Computed values

Au2 Hf1 In1 (P4/mmm) by r2SCAN meta-GGA -> nearest-neighbour Au–Hf distance 2.91 angstrom, nearest-neighbour Au–In distance 3.01 angstrom
B4 Ir3 La2 Ru2 (Fmmm) by r2SCAN meta-GGA -> nearest-neighbour Ir–B distance 2.15 angstrom, nearest-neighbour Ru–B distance 2.19 angstrom, nearest-neighbour La–Ir distance 3.12 angstrom
Ag1 Rb1 Se1 (P-6m2) by r2SCAN+rVV10 -> nearest-neighbour Ag–Se distance 2.61 angstrom, nearest-neighbour Rb–Ag distance 3.58 angstrom
H2 I2 Sn1 (C2/m) by r2SCAN+rVV10 -> H–H nearest-neighbor distance 0.75 angstrom, nearest-neighbour Sn–I distance 2.89 angstrom
Al1 Pd8 Sb2 (C2/m) by r2SCAN meta-GGA -> nearest-neighbour Pd–Al distance 2.56 angstrom, nearest-neighbour Pd–Sb distance 2.62 angstrom
Ag3 Ge1 Sr1 (I4mm) by r2SCAN meta-GGA -> nearest-neighbour Ag–Ge distance 2.55 angstrom, nearest-neighbour Sr–Ag distance 3.38 angstrom
Ga3 La2 (Cmcm) by r2SCAN meta-GGA -> Ga–Ga nearest-neighbor distance 2.47 angstrom, nearest-neighbour La–Ga distance 3.20 angstrom
TlBaUBr6 (P-31c) by r2SCAN+U -> nearest-neighbour U–Br distance 2.93 angstrom, nearest-neighbour Ba–Br distance 3.23 angstrom, nearest-neighbour Tl–Br distance 3.36 angstrom